Compound, Symmetry, System, Functional, Result
TaP, P63/mmc, at 7.5 GPa, GGA-PBE, density of states N(E) averaged over approximately EF ± 0.2 eV 0.333 states/eV per atom; average band velocity magnitude at EF 3.909 10⁵ m/s
B2 GdCd, -, -, GGA-PBEsol, density of states N(E) averaged over approximately EF ± 0.2 eV 1.101 states/eV per atom; average band velocity magnitude at EF 2.980 10⁵ m/s; spin polarisation near the Fermi level 9.16 %; largest atomic spin magnetic moment 6.955 Bohr magnetons
Mg4ReN4, "P-43m, no. 215", "(001) biaxial strain, ε = -3%", GGA-PBEsol, density of states N(E) averaged over approximately EF ± 0.2 eV 0.569 states/eV per atom; spin polarisation near the Fermi level 34.65 %; largest atomic spin magnetic moment 1.006 Bohr magnetons; strain-induced change in total energy 19.67 meV per atom; mean in-plane stress σ∥ (positive = tensile) -8.531 GPa
NbWS4, "P-6m2, no. 187", "(0001) biaxial strain, ε = +3%", LDA (VWN), density of states N(E) averaged over approximately EF ± 0.2 eV 0.463 states/eV per atom
AuO2, "Fmmm, no. 69", "(001) biaxial strain, ε = +1.5%", LAK, density of states N(E) averaged over approximately EF ± 0.2 eV 0.783 states/eV per atom; average band velocity magnitude at EF 2.507 10⁵ m/s
Zr2CSn MAX phase, "P63/mmc, no. 194", -, GGA-PBE, density of states N(E) averaged over approximately EF ± 0.2 eV 0.405 states/eV per atom
BiRuO3, "R3c, no. 161", -, AM05, density of states N(E) averaged over approximately EF ± 0.2 eV 0.618 states/eV per atom
VNbCSi, "R3m, no. 160", -, vdW-DF2, density of states N(E) averaged over approximately EF ± 0.2 eV 0.908 states/eV per atom; average band velocity magnitude at EF 3.445 10⁵ m/s